InCu$_3$O$_2$(0001) surface (space group R$\bar{3}$m), 13.1 Å thick film by GGA-PBE → ionization energy 4.3 eV
NbMoS$_2$Se$_2$ (space group P$\bar{6}$m2), bismuth on the molybdenum site, on 1 of 4 sublattice sites by PBE+D3(BJ) → energy of substitution 4.8 eV
Si$_3$CO$_8$ (space group C2), indium on the silicon site (site 2 of 2), on 1 of 12 sublattice sites by r²SCAN → net spin magnetic moment per cell 1 Bohr magnetons, maximum site-projected spin moment 0.191 Bohr magnetons
InSbTe$_3$ (space group R3m) by PBE+D3 (remark: doubtful) → near-Fermi-level density of states (DOS, window half-width ≈ 0.2 eV) 0.170 states/eV per atom